Simulation summary

With DFT (PBE), we obtain for LaBiAl₂O₆ [R32] (-1.5% (0001) biaxial strain) a strain energy of 7.006 meV/atom and an average in-plane stress (σxx + σyy)/2 (tensile > 0) of -6.546 GPa.

With WC, we obtain for NbWAl₆ [P4/mmm] (at 8 gigapascals) a calculated Eg of 0.00 eV.

With PBE0, we obtain for MgMnTe2 [P-4m2] a magnetic moment of 0.00 μB/atom.

With hybrid DFT (HSE06), we obtain for TiSiC₂ [P3m1] (+3% (0001) biaxial strain) a calculated minimum direct energy gap of 2.298 eV.